Calculated properties

* rock-salt ZrC (Fm-3m, cubic), (001) slab, 7.0 Å slab: r²SCAN surface energy σ 1.74 J m-2 [expt.: ZrC (Fm-3m): mean surface energy 0.9 J/m²]
* V3GeN (Cmcm), (110) surface, 5.7 Å film: GGA-PBEsol surface energy σ 2.54 J m-2
* LiVF4 (I41/a, tetragonal), (110) slab, 3.4 Å slab: SevenNet-0 (machine-learned potential) surface energy σ 0.04 J m-2
* CoNiB2 (Pmn21), (100) surface, 8.9 Å film: r2SCAN+rVV10 (remark: doubtful: it includes the strain energy of another functional's geometry) surface energy σ 3.30 J m-2